Computed values

- Ce-substituted perovskite SrTiO3 (1 Ce on Ti sites per 4 formula units), stress-free, space group P1, pseudocubic axes a ≤ b ≤ c: PBEsol on r²SCAN+rVV10 geometries (remark: this method missed its lab check) electronic dielectric constant along a 5.63, electronic dielectric constant ε_∞ along b 5.62, clamped-ion dielectric constant in the c direction 5.30
- (P + N)-doped rutile TiO2 (8-f.u. cell, 2 Ti replaced with P, 2 O replaced with N), lowest arrangement found, stress-free, space group C2, the ideal rutile cell's axes a ≤ b: PBEsol on r²SCAN+rVV10 geometries (remark: this method missed its lab check; the rutile cell is partly reconstructed) electronic dielectric constant along a 5.74, electronic dielectric constant ε_∞ along b 5.74, clamped-ion dielectric constant in the c direction 7.44
- a (110) superlattice of perovskite SrTiO3 and LaAlO3, 1 and 1 cation planes in turn, stress-free, space group Pmma, pseudocubic axes a ≤ b: PBEsol on r²SCAN+rVV10 geometries (remark: this method missed its lab check) electronic dielectric constant along a 5.27, electronic dielectric constant ε_∞ along b 5.27, clamped-ion dielectric constant in the c direction 5.36
- K/Ta co-substituted Sr3Ti2O7 (Ruddlesden-Popper phase, 1 K replacing Sr and 1 Ta replacing Ti in 2 f.u.), lowest arrangement found, stress-free, space group Amm2, the ideal Ruddlesden-Popper cell's axes a ≤ b: GGA-PBEsol (remark: the same calculation in PBEsol on the r2SCAN+rVV10 structure missed its lab check; its symmetry isn't settled) electronic dielectric constant along a 5.21, electronic dielectric constant ε_∞ along b 5.21, clamped-ion dielectric constant in the c direction 4.86
- perovskite SrSnO3, stress-free, space group Pnma, pseudocubic axes a ≤ b ≤ c: LDA (remark: the same calculation in PBEsol on the r2SCAN+rVV10 structure missed its lab check) electronic dielectric constant along a 4.35, electronic dielectric constant ε_∞ along b 4.38, clamped-ion dielectric constant in the c direction 4.38
- Sr-substituted rocksalt MgO (2 Sr_Mg per 16-f.u. cell), one quasi-random cell, stress-free, space group Fmmm, pseudocubic axes a ≤ b ≤ c: PBEsol on r²SCAN+rVV10 geometries (remark: this method missed its lab check) electronic dielectric constant along a 3.40, electronic dielectric constant ε_∞ along b 3.40, clamped-ion dielectric constant in the c direction 3.40
- anatase TiO2 with 2 Te for Ti in 8 formula units, one quasi-random cell, stress-free, space group P-1, the ideal anatase cell's axes a ≤ b: PBEsol on r²SCAN+rVV10 geometries (remark: this method missed its lab check) electronic dielectric constant along a 5.41, electronic dielectric constant ε_∞ along b 6.04, clamped-ion dielectric constant in the c direction 6.15
- rutile-phase TiO2 with 3 substitutional Te on the Ti sublattice per 8-formula-unit supercell, one quasi-random cell, stress-free, space group C2, the ideal rutile cell's axes a ≤ b: GGA-PBEsol (remark: the same calculation in PBEsol on the r2SCAN+rVV10 structure missed its lab check) electronic dielectric constant along a 6.29, electronic dielectric constant ε_∞ along b 6.29, clamped-ion dielectric constant in the c direction 8.85
- Ruddlesden-Popper Sr2TiO4 with Ti-site Hf substitution (x = 1/4 per formula unit), stress-free, space group P4/m, the ideal Ruddlesden-Popper cell's axes a ≤ b: PBEsol on r²SCAN+rVV10 geometries (remark: this method missed its lab check) electronic dielectric constant along a 4.84, electronic dielectric constant ε_∞ along b 4.84, clamped-ion dielectric constant in the c direction 4.65
- perovskite SrTiO3 with 5 Ba for Sr in 8 formula units, one quasi-random cell, stress-free, space group Cm, pseudocubic axes a ≤ b ≤ c: LDA (remark: the same calculation in PBEsol on the r2SCAN+rVV10 structure missed its lab check) electronic dielectric constant along a 6.37, electronic dielectric constant ε_∞ along b 6.34, clamped-ion dielectric constant in the c direction 6.34
- Ca-substituted perovskite SrTiO3 (5 Ca on Sr sites per 8 formula units), one quasi-random cell, stress-free, space group Pm, pseudocubic axes a ≤ b ≤ c: PBEsol on r²SCAN+rVV10 geometries (remark: this method missed its lab check) electronic dielectric constant along a 6.24, electronic dielectric constant ε_∞ along b 6.09, clamped-ion dielectric constant in the c direction 6.17
- rutile TiO2 with 4 Al for Ti and 2 O vacancies in 8 formula units, lowest arrangement found, stress-free, space group P1, the ideal rutile cell's axes a ≤ b: GGA-PBEsol (remark: the same calculation in PBEsol on the r2SCAN+rVV10 structure missed its lab check; the rutile cell is probably only metastable) electronic dielectric constant along a 4.73, electronic dielectric constant ε_∞ along b 4.71, clamped-ion dielectric constant in the c direction 5.13
- perovskite-type SrTiO3 in which lanthanum replaces 1 of the strontium atoms and aluminum replaces 1 of the titanium atoms in 4 formula units, lowest arrangement found, (001) film at 0% biaxial strain, space group P1, pseudocubic axes a ≤ b: LDA (remark: the same calculation in PBEsol on the r2SCAN+rVV10 structure missed its lab check; for one orientation of the dopants) electronic dielectric constant along a 5.63, electronic dielectric constant ε_∞ along b 5.76, clamped-ion dielectric constant in the c direction 5.72
- rock-salt MgO, (001) film at 0% biaxial strain, space group Fm-3m, pseudocubic axes a ≤ b: LDA (remark: the same calculation in PBEsol on the r2SCAN+rVV10 structure missed its lab check) electronic dielectric constant along a 3.11, electronic dielectric constant ε_∞ along b 3.11, clamped-ion dielectric constant in the c direction 3.11
- perovskite BaTiO3 with 1 Al for Ti and 1 Ta for Ti in 8 formula units, lowest arrangement found, stress-free, space group Cm, pseudocubic axes a ≤ b ≤ c: GGA-PBEsol (remark: the same calculation in PBEsol on the r2SCAN+rVV10 structure missed its lab check) electronic dielectric constant along a 5.80, electronic dielectric constant ε_∞ along b 5.80, clamped-ion dielectric constant in the c direction 5.74
- (001)-oriented SrTiO3/CaHfO3 perovskite superlattice, 1 and 1 cation planes in turn, stress-free, space group Pc, pseudocubic axes a ≤ b: LDA (remark: the same calculation in PBEsol on the r2SCAN+rVV10 structure missed its lab check) electronic dielectric constant along a 5.12, electronic dielectric constant ε_∞ along b 5.12, clamped-ion dielectric constant in the c direction 5.14
- rutile-type TiO2 with 4 substitutional Y on the Ti sublattice and 2 vacancies on the O sublattice per 8-formula-unit cell, lowest arrangement found, stress-free, space group P1, the ideal rutile cell's axes a ≤ b: GGA-PBEsol (remark: the same calculation in PBEsol on the r2SCAN+rVV10 structure missed its lab check; the rutile cell is probably only metastable) electronic dielectric constant along a 4.36, electronic dielectric constant ε_∞ along b 4.49, clamped-ion dielectric constant in the c direction 4.56
- rutile TiO2, (100) film at -1% biaxial strain, space group Pnnm, the ideal rutile cell's axes: PBEsol on r²SCAN+rVV10 geometries (remark: this method missed its lab check) electronic dielectric constant along a 7.41, electronic dielectric constant ε_∞ along b 7.25, clamped-ion dielectric constant in the c direction 8.82
- Ba-substituted BaTiO3 perovskite (1 Ba replacing Ti, 1 O vacancy, 8-f.u. cell), lowest arrangement found, stress-free, space group Cm, pseudocubic axes a ≤ b ≤ c: GGA-PBEsol (remark: the same calculation in PBEsol on the r2SCAN+rVV10 structure missed its lab check) electronic dielectric constant along a 4.94, electronic dielectric constant ε_∞ along b 4.94, clamped-ion dielectric constant in the c direction 4.63
- rutile TiO2 with 1 Mg for Ti and 1 O vacancy in 8 formula units, lowest arrangement found, (001) film at 0% biaxial strain, space group Cm, the ideal rutile cell's axes a ≤ b: GGA-PBEsol (remark: the same calculation in PBEsol on the r2SCAN+rVV10 structure missed its lab check) electronic dielectric constant along a 6.00, electronic dielectric constant ε_∞ along b 6.00, clamped-ion dielectric constant in the c direction 6.83
- Ruddlesden-Popper Sr3Ti2O7 with Sr-site Ca substitution (x = 4/2 per formula unit), lowest arrangement found, stress-free, space group Cmc21, the ideal Ruddlesden-Popper cell's axes a ≤ b: GGA-PBEsol (remark: the same calculation in PBEsol on the r2SCAN+rVV10 structure missed its lab check) electronic dielectric constant along a 5.46, electronic dielectric constant ε_∞ along b 5.46, clamped-ion dielectric constant in the c direction 5.25
- anatase TiO2:Sn (4 Sn_Ti per 8 f.u.), one quasi-random cell, stress-free, space group P2221, the ideal anatase cell's axes a ≤ b: PBEsol on r²SCAN+rVV10 geometries (remark: this method missed its lab check) electronic dielectric constant along a 5.22, electronic dielectric constant ε_∞ along b 5.22, clamped-ion dielectric constant in the c direction 5.07
- Ba-substituted perovskite SrZrO3 (4 Ba on Sr sites per 8 formula units), one quasi-random cell, stress-free, space group Pmm2, pseudocubic axes a ≤ b ≤ c: LDA (remark: the same calculation in PBEsol on the r2SCAN+rVV10 structure missed its lab check; its symmetry isn't settled) electronic dielectric constant along a 4.78, electronic dielectric constant ε_∞ along b 4.78, clamped-ion dielectric constant in the c direction 4.87
- Sn-substituted perovskite BaTiO3 (1 Sn on Ti sites per 8 formula units), stress-free, space group R3m, pseudocubic axes a ≤ b ≤ c: GGA-PBEsol (remark: the same calculation in PBEsol on the r2SCAN+rVV10 structure missed its lab check) electronic dielectric constant along a 5.72, electronic dielectric constant ε_∞ along b 5.72, clamped-ion dielectric constant in the c direction 5.72
- (111)-oriented SrTiO3/LaScO3 perovskite superlattice, 3 and 1 cation planes in turn, stress-free, space group P1, pseudocubic axes a ≤ b ≤ c: LDA (remark: the same calculation in PBEsol on the r2SCAN+rVV10 structure missed its lab check) electronic dielectric constant along a 5.77, electronic dielectric constant ε_∞ along b 5.81, clamped-ion dielectric constant in the c direction 5.77
- (111)-oriented SrTiO3/CaZrO3 perovskite superlattice, 3 and 1 cation planes in turn, stress-free, space group R3, pseudocubic axes a ≤ b ≤ c: PBEsol on r²SCAN+rVV10 geometries (remark: this method missed its lab check) electronic dielectric constant along a 5.63, electronic dielectric constant ε_∞ along b 5.63, clamped-ion dielectric constant in the c direction 5.64
- perovskite BaTiO3, (111) film at -2% biaxial strain, space group R3m, pseudocubic axes a ≤ b ≤ c: LDA (remark: the same calculation in PBEsol on the r2SCAN+rVV10 structure missed its lab check) electronic dielectric constant along a 6.52, electronic dielectric constant ε_∞ along b 6.52, clamped-ion dielectric constant in the c direction 6.53
- rutile TiO2 with 2 Ti replaced by Ga and 1 oxygen vacancy in a supercell of 8 formula units, lowest arrangement found, (110) film clamped to the lattice of IrO2, space group P1, the ideal rutile cell's axes a ≤ b: PBEsol on r²SCAN+rVV10 geometries (remark: this method missed its lab check; for one orientation of the dopants) electronic dielectric constant along a 6.08, electronic dielectric constant ε_∞ along b 6.31, clamped-ion dielectric constant in the c direction 6.98
- coherent rutile TiO2/HfO2 multilayer with periodic (001) stacking, 1 and 3 cation planes in turn, stress-free, space group Cmmm, the ideal rutile cell's axes a ≤ b: LDA (remark: the same calculation in PBEsol on the r2SCAN+rVV10 structure missed its lab check) electronic dielectric constant along a 5.23, electronic dielectric constant ε_∞ along b 5.23, clamped-ion dielectric constant in the c direction 5.90
- coherent rutile TiO2/SiO2 multilayer with periodic (100) stacking, 1 and 3 cation planes in turn, stress-free, space group P2/m, the ideal rutile cell's axes: LDA (remark: the same calculation in PBEsol on the r2SCAN+rVV10 structure missed its lab check) electronic dielectric constant along a 4.24, electronic dielectric constant ε_∞ along b 4.38, clamped-ion dielectric constant in the c direction 5.21
- anatase TiO2:Al (2 Al replacing Ti, 1 O vacancy, 16-formula-unit cell), one quasi-random cell, stress-free, space group P1, the ideal anatase cell's axes a ≤ b: LDA (remark: the same calculation in PBEsol on the r2SCAN+rVV10 structure missed its lab check) electronic dielectric constant along a 6.26, electronic dielectric constant ε_∞ along b 6.05, clamped-ion dielectric constant in the c direction 5.73
- perovskite SrTiO3 supercell of 8 formula units with 1 Ti replaced by Al and another 1 by Nb, lowest arrangement found, stress-free, space group Pm, pseudocubic axes a ≤ b ≤ c: LDA (remark: the same calculation in PBEsol on the r2SCAN+rVV10 structure missed its lab check) electronic dielectric constant along a 5.85, electronic dielectric constant ε_∞ along b 5.85, clamped-ion dielectric constant in the c direction 5.95